Simulation summary

Im-3m Na(111) on I41/amd LuVO4(110) was studied in r2SCAN+rVV10 with HSE06 band edges (remark: this method failed a lab check: a barrier's change between two metals on one substrate), where its n-type barrier height equals 0.401 eV and its p-type barrier height equals 4.02 eV. CaNb$_2$O$_4$(100) (Pbcm) covered by titanium nitride (100) (Fm$\bar{3}$m) was studied in r2SCAN+rVV10 with HSE06 band edges (remark: this method failed a lab check: a barrier's change between two metals on one substrate), where its n-type barrier height equals 1.21 eV and its p-type barrier height equals 0.879 eV. Within r2SCAN+rVV10 with HSE06 band edges, yttrium phosphate (100) (I4$_1$/amd) covered by PtCoO$_2$(01$\bar{1}$2) (R$\bar{3}$m) (remark: this method failed a lab check: a barrier's change between two metals on one substrate) is found to have an n-type barrier height of 4.39 eV and a p-type barrier height of 3.48 eV. Within r2SCAN+rVV10 with HSE06 band edges, SrMg$_2$As$_2$(10$\bar{1}$1) (P$\bar{3}$m1) covered by PrCd(100) (Pm$\bar{3}$m), fit 3 (remark: this method failed a lab check: a barrier's change between two metals on one substrate; 4f levels left out) is found to have an n-type barrier height of 0.140 eV and a p-type barrier height of 1.72 eV.